Computed values

RPBE predicts that the P-containing (21-31) twin boundary (TB) in HCP Ru (segregant areal density 1.07 nm^-2) (remark: the same calculation in r2SCAN missed its lab check) has a solute segregation energy from its most stable site in bulk Ru to the most favourable segregation site (negative for exothermic segregation) of -1.95 eV.